Within r2SCAN+rVV10, hörnesite (Mg₃(AsO₄)₂·8H₂O) is found to have an EFG Vzz (As) of 3.10 ×10²¹ V/m², an As quadrupolar asymmetry parameter ηQ of 0.80, an As quadrupolar coupling constant CQ (absolute value) of 23.3 MHz and an As NQR frequency ν_NQR (highest line) of 12.8 MHz.

V₅Mn₆Si (Cmmm, orthorhombic) was studied in r2SCAN, where its shear modulus equals 83.9 GPa, its Young's modulus E equals 198 GPa, its Poisson's ratio (μ) equals 0.18, its theoretical density equals 6.44 g/cm^3, its incompressibility K equals 103 GPa and its A^U equals 0.35.

Rb₄Ac₃PuO₈ (R-3m, rhombohedral) was studied in r2SCAN+U, where its average QTAIM atomic volume of Rb equals 26.0 Å^3, its average QTAIM atomic volume of Ac equals 22.7 Å^3, its average QTAIM atomic volume of Pu equals 19.8 Å^3 and its average QTAIM atomic volume of O equals 17.4 Å^3.

AgPdIrO₄ (Imma, orthorhombic) was studied in r2SCAN, where its total magnetic moment per atom equals 0.00 μ_B/atom.